Computed values

crystal; space group; case; method; remark; result; expt.
Al1 C1 Hf1 W1; No. 187; -; PET-OMat-S (machine-learned potential); -; C44 126.2 GPa; -
CsCl-type SiRu; -; -; r2SCAN+SOC; -; "longitudinal sound speed in the polycrystalline material 7.179 km/s; S-wave velocity of the polycrystalline material 3.776 km/s; Debye temperature from elastic constants 543.6 K"; -
Co3Au3Al2; Fmmm; -; PW91; -; total magnetic moment per atom 0.31 μB/atom; -
spinel CuIn5S8; -; -; GGA-PBEsol; -; cell volume per atom 21.7 Å³/atom; -
Ca1 Cd1 Sn2; No. 38; -; GGA-PBEsol; -; "unit-cell parameter a 4.331 angstrom; unit-cell parameter b 4.557 angstrom; cell length c 11.06 angstrom; calculated density 5.933 g cm⁻³; mean nearest-neighbour (NN) spacing 3.013 angstrom"; -
In2GaAl3N6; Cm; -; PET-OMat-S (machine-learned potential); -; "GH 90.56 GPa; aggregate Young's modulus Y (VRH) 228.4 GPa; Poisson's ratio (Hill) 0.261; Vickers hardness predicted by an empirical model 13.67 GPa; longitudinal sound speed in the polycrystalline material 7.367 km/s; S-wave velocity of the polycrystalline material 4.188 km/s"; -
Ge2 Sb1 V1; No. 160; -; GGA-PBE; -; E_f 0.22 eV atom⁻¹; -
Al8 S2 Se3 Te3; No. 6; -; rSCAN; -; hole effective mass (harmonic mean over directions) 0.337 m_0; -
Al1 Ga5 P6; No. 6; under biaxial strain of +3% in the (001) plane, other dimensions fixed; GFN1-xTB (tight binding); -; "E_strained − E_unstrained 19.66 meV per atom; half-trace of the in-plane stress tensor (compression negative) 4.377 GPa"; -
Hf2TiS6; C2/m; -2% biaxial strain in the (001) plane; r2SCAN+D3(BJ); -; "unit-cell parameter a 18.08 angstrom; unit-cell parameter b 3.485 angstrom; cell length c 5.851 angstrom; calculated density 5.380 g cm⁻³; mean nearest-neighbour (NN) spacing 2.459 angstrom; minimum distance from Hf to its nearest neighbors 2.492 angstrom"; -
Ga2 In6 S1 Te7; No. 38; +1% uniaxial deformation along [100]; r²SCAN; -; "E_strained − E_unstrained 0.523 meV per atom; σ_uniaxial (tensile > 0) 0.562 GPa"; -
zinc tin nitride (ZnSnN2); No. 160; in the unit cell of ZnGeN2; PET-MAD-S 1.6+D3(BJ) (machine-learned potential); without LO-TO splitting; highest Γ-point phonon frequency 798 1/cm; -
WMo; Cmmm; -1% biaxial strain in the (100) plane; EAM (force field); without LO-TO splitting; highest Γ-point phonon frequency 272 1/cm; -
Co2 Pd1 Pt1; No. 65; -; PET-OMat-S (machine-learned potential); -; "GH 88.32 GPa; aggregate Young's modulus Y (VRH) 222.3 GPa; Poisson's ratio (Hill) 0.259; longitudinal sound speed in the polycrystalline material 4.563 km/s; S-wave velocity of the polycrystalline material 2.603 km/s; Debye temperature from elastic constants 363.0 K"; -
CrTaN2; P4/mmm; -; r²SCAN; -; "mean density of states in a window of roughly ±0.2 eV centred on EF 0.415 states/eV per atom; mean Fermi speed 6.470 10⁵ m/s; electron spin polarization in an energy window around EF 21.71 %; maximum local spin moment 3.036 μB"; -
Al4 S1 Se2 Te1; -; atomically thin sheet, +3% in-plane biaxial strain; HSE06@PBE; doubtful; E_vac − E_CBM 3.73 eV; -
wurtzite aluminum antimonide; No. 186; -; HSE06; -; computed lowest direct bandgap 1.560 eV; AlSb (F-43m): smallest direct gap = 2.22 eV (300 K, optical)
Li1 Na1 Se6 Ta2; No. 65; -; r²SCAN; -; mean density of states in a window of roughly ±0.2 eV centred on EF 0.200 states/eV per atom; -
Ir2 P3 Ru1 Sc3; No. 38; -; GGA-PBEsol; -; "unit-cell parameter a 3.795 angstrom; unit-cell parameter b 11.00 angstrom; cell length c 6.355 angstrom; calculated density 8.932 g cm⁻³; mean nearest-neighbour (NN) spacing 2.505 angstrom; minimum distance from P to its nearest neighbors 2.414 angstrom"; -
AlB2-type TiB2; P6/mmm; -; optB88-vdW; -; lowest optical-branch frequency at the BZ center (negative for an imaginary mode) 497.7 1/cm; -
Li1 Lu2 Pt1; No. 225; +0.8% uniaxial deformation along [001]; GGA-PBEsol; -; cell volume per atom 19.7 Å³/atom; -
Ge1 Pd8 Si7; No. 6; -; GGA-PBE; -; "calculated density 7.631 g cm⁻³; mean nearest-neighbour (NN) spacing 2.465 angstrom; unit-cell parameter a 5.683 angstrom; unit-cell parameter b 3.451 angstrom; cell length c 12.43 angstrom; β (conventional cell) 90.00 degrees"; -
Ag1 Al1 Cu1; No. 107; -; GGA-PBEsol; -; "calculated density 7.798 g cm⁻³; mean nearest-neighbour (NN) spacing 2.585 angstrom; unit-cell parameter a 3.120 angstrom; cell length c 8.683 angstrom; ⟨dNN⟩ (Al site, 14-fold coordination) 2.806 angstrom"; -
strontium zinc tungstate (Sr2ZnWO6); No. 14; -1.5% uniaxial deformation along [010]; PET-MAD-S 1.6 (machine-learned potential); -; "E_strained − E_unstrained 1.606 meV per atom; σ_uniaxial (tensile > 0) -2.746 GPa"; -